First-principles data

- alpha-Al2O3 in R-3c, interstitial Ag, net spin 1 μB at charge 0 and 0 μB at charge -1, in a metastable form at charge 0: DFT (r2SCAN) (remark: one charge is never the lowest (negative U)) ΔQ in the one-dimensional configuration coordinate diagram (0/-1) 4.41 amu^½ Å, ΔR_max between charge states 0 and -1 0.60 Å